BaGe3Rh (100) surface [I4mm], film 11.3 angstroms in thickness | DFT-HSE06 (remark: doubtful: it includes the strain energy of another functional's geometry) | surface energy σ 0.82 J/m2
Ca8In2Pt (001) surface [C2/m], film 20.2 angstroms in thickness | DFT-HSE06 (remark: doubtful: it includes the strain energy of another functional's geometry) | surface energy σ 0.72 J/m2
Al3As5BGa (11-20) surface [R3m], film 5.8 angstroms in thickness | DFT-r2SCAN | surface energy σ 0.72 J/m2
Hf2ZrNi [P4/mmm], (110) surface, 4.5 Å film | DFT-r2SCAN | surface energy σ 1.66 J/m2
Ba2GaSe (001) surface [Cmcm], film 4.5 angstroms in thickness | PET-OMAD-S (machine-learned potential) | surface energy σ 0.46 J/m2
CGe4Si5 (010) surface [Cm], film 7.5 angstroms in thickness | DFT-r2SCAN (remark: doubtful: it includes the strain energy of another functional's geometry) | surface energy σ 1.27 J/m2
FeLuO3 orthoferrite (100) surface, film 8.3 angstroms in thickness | DFT-r2SCAN | surface energy σ 1.36 J/m2
Au3Sn2Ge2 [C2/m], (001) surface, 6.2 Å film | DFT-r2SCAN | surface energy σ 0.59 J/m2